Computed values

amorphous multicomponent oxide with In, Ga and Zn cations in a mole ratio of 3:1:1, O atom (bonded to 3 In; 2.51 Å from the defect) at interstitial H (charge +1; as a hydroxyl; nearest metals In at 2.6 Å, In at 2.7 Å, Zn at 2.9 Å, In at 2.9 Å and In at 3.1 Å) by LAK on r²SCAN geometries (remark: such values missed their lab check; a learned potential made the glass) => nuclear quadrupole coupling constant C_Q of ¹⁷O 4.30 MHz